First-principles data

DFT-PBEsol gives orthorhombic CoPW (Pnma, #62) (-1.2% (001) biaxial strain) an average DOS within approximately ±0.4 eV of the Fermi level of 0.650 states/eV per atom.
r2SCAN+rVV10 gives Ta2Mo2Se7Te (Pm) an average DOS within approximately ±0.4 eV of the Fermi level of 0.343 states/eV per atom.
PBE+D3(BJ) gives rhombohedral B5N6Sb (R32, #155) (remark: doubtful) an average DOS within approximately ±0.4 eV of the Fermi level of 0.360 states/eV per atom.
DFT-PBE gives YCrO4 (I41/a) (+2% biaxial strain in the (001) plane) an average DOS within approximately ±0.4 eV of the Fermi level of 0.340 states/eV per atom, a spin polarisation near the Fermi level of 97.12 %, a largest atomic spin magnetic moment of 0.768 μ_B, an E_strained − E_unstrained of 7.270 meV/atom and a mean in-plane normal stress in the tension-positive convention of 4.875 GPa.
DFT (LDA) predicts that monoclinic C5Hf6 (C2/m, #12) (+2.4% (001) biaxial strain) has an average DOS within approximately ±0.4 eV of the Fermi level of 0.242 states/eV per atom, an E_strained − E_unstrained of 22.10 meV/atom and a mean in-plane normal stress in the tension-positive convention of 10.76 GPa.
DFT (LDA) gives orthorhombic Al3Pd5 (Pbam, #55) an average DOS within approximately ±0.4 eV of the Fermi level of 0.310 states/eV per atom.
LAK gives tetragonal MnZn3 (P4/mmm, #123) an average DOS within approximately ±0.4 eV of the Fermi level of 0.343 states/eV per atom and a largest atomic spin magnetic moment of 3.662 μ_B. In the lab, MnZn3 (α) shows an ordered moment of 2.5 μB (for Mn, neutron diffraction).
WC gives monoclinic HfN2Zr (C2/m, #12) (ordered, space group C2/m, 50% unlike pairs) an average DOS within approximately ±0.4 eV of the Fermi level of 0.319 states/eV per atom.
rev-vdW-DF2 gives orthorhombic Mo2NbS8Ta (Imm2, #44) (+2% (010) biaxial strain) (remark: doubtful) an average DOS within approximately ±0.4 eV of the Fermi level of 0.351 states/eV per atom.
DFT-PBE predicts that Sr2Cu3InO7 (Pmmm) (at 4 GPa) has an average DOS within approximately ±0.4 eV of the Fermi level of 0.255 states/eV per atom.
DFT (LDA) predicts that orthorhombic Fe3Ge8Mn (C222, #21) ([010] axis strained uniaxially by -2%) has an average DOS within approximately ±0.4 eV of the Fermi level of 0.610 states/eV per atom, a spin polarisation near the Fermi level of -22.36 %, a largest atomic spin magnetic moment of 1.104 μ_B, an E_strained − E_unstrained of 4.447 meV/atom and an axial stress under uniaxial loading (tensile positive) of -5.278 GPa.
GFN1-xTB (tight binding) predicts that NbW3S8 (Pmm2) (+1.2% biaxial strain in the (010) plane) has an average DOS within approximately ±0.4 eV of the Fermi level of 0.312 states/eV per atom, an E_strained − E_unstrained of 3.267 meV/atom and a mean in-plane normal stress in the tension-positive convention of 2.381 GPa.
DFT (LDA) predicts that Ga3B3N5As (P3m1) (remark: doubtful) has an average DOS within approximately ±0.4 eV of the Fermi level of 0.113 states/eV per atom.
DFT-PBE predicts that orthorhombic NiSiTi ([010] axis strained uniaxially by +3%) has an average DOS within approximately ±0.4 eV of the Fermi level of 0.608 states/eV per atom, an E_strained − E_unstrained of 6.814 meV/atom and an axial stress under uniaxial loading (tensile positive) of 5.744 GPa.
DFT-PBEsol gives orthorhombic CoNi3Si8 (Cmmm, #65) ([010] axis strained uniaxially by +1.5%) an average DOS within approximately ±0.4 eV of the Fermi level of 0.204 states/eV per atom, an E_strained − E_unstrained of 1.283 meV/atom and an axial stress under uniaxial loading (tensile positive) of 1.956 GPa.
DFT-r2SCAN gives TaNbAl6 (C2/m) (+1.6% uniaxial strain along [001]) an average DOS within approximately ±0.4 eV of the Fermi level of 0.142 states/eV per atom, an E_strained − E_unstrained of 3.286 meV/atom and an axial stress under uniaxial loading (tensile positive) of 4.193 GPa.